First-principles data

r2SCAN+D3(BJ) predicts that LaHF<sub>2</sub> in #160 (remark: without LO-TO splitting) has a top zone-centre optical mode of 1278 1/cm.
rVV10 gives I<sub>8</sub>Br<sub>3</sub>Cl in #1 an E<sub>f</sub> of -0.49 eV per atom.